{"formula": "Ca2MgPd4Sb3", "sg": "P-4m2", "case": "Cd substituting for Ca, 1 in 8", "xc": "DFT (PBEsol)", "DOS near EF (about ±0.4 eV) [states/eV per atom]": 0.488}
{"formula": "cubic AgLaMg2", "sg": "F-43m", "case": "neutral magnesium monovacancy (next to 4 Ag and 4 Mg), 64-atom simulation cell", "xc": "DFT (PBEsol)", "DOS near EF (about ±0.4 eV) [states/eV per atom]": 0.629}
{"formula": "cubic Ba4LiO12Ru3", "sg": "Im-3m", "xc": "DFT (PBEsol)", "remark": "not the ground state", "DOS near EF (about ±0.4 eV) [states/eV per atom]": 0.600, "degree of spin polarisation around EF [%]": 27.45, "largest on-site spin moment [Bohr magnetons]": 0.499}
{"formula": "Ta4WRu3", "sg": "I4/mmm", "case": "neutral Ta vacancy, 32-atom cell", "xc": "DFT (PBEsol)", "DOS near EF (about ±0.4 eV) [states/eV per atom]": 0.600}
{"formula": "L12 NbRu3", "case": "indium substitutional on niobium, 1 in every 8 substituted", "xc": "r2SCAN+SOC", "DOS near EF (about ±0.4 eV) [states/eV per atom]": 1.108}
{"formula": "MnP-type platinum silicide", "case": "copper substitutional on platinum, 25% Cu-doped", "xc": "SCAN", "DOS near EF (about ±0.4 eV) [states/eV per atom]": 0.263}
{"formula": "orthorhombic AlCu2Ga2Sc", "sg": "Cccm", "xc": "r2SCAN+SOC", "DOS near EF (about ±0.4 eV) [states/eV per atom]": 0.276}
{"formula": "Ti4RuNi3", "sg": "P4/mmm", "case": "Mo substituting for Ru, 1 in 4", "xc": "DFT (PBEsol)", "DOS near EF (about ±0.4 eV) [states/eV per atom]": 1.164}
{"formula": "monoclinic Al2CuGaHf3Rh2", "sg": "Cm", "case": "neutral hafnium-on-rhodium antisite, 27-atom simulation cell", "xc": "DFT (r2SCAN)", "DOS near EF (about ±0.4 eV) [states/eV per atom]": 0.442}
{"formula": "monoclinic AlIn2Pt2", "sg": "Cm", "xc": "DFT (r2SCAN)", "DOS near EF (about ±0.4 eV) [states/eV per atom]": 0.211, "formation energy referenced to the P-3m1 phases of Pt2In3 and Pt2Al3 [meV atom⁻¹]": 82.21}
{"formula": "Mo3Co", "sg": "Pm-3n", "xc": "DFT (PBEsol)", "DOS near EF (about ±0.4 eV) [states/eV per atom]": 1.133, "degree of spin polarisation around EF [%]": -15.07, "largest on-site spin moment [Bohr magnetons]": 0.923}
{"formula": "Ca3YHf2As6", "sg": "C2/m", "case": "neutral Ca vacancy (site 2 of 2), 36-atom cell", "xc": "hybrid DFT (HSE06)", "DOS near EF (about ±0.4 eV) [states/eV per atom]": 0.301}